r2SCAN meta-GGA predicts that ordered PtS0.5Se0.5 in #115 has a lattice constant a of 3.580 Å and a lattice constant c of 6.278 Å.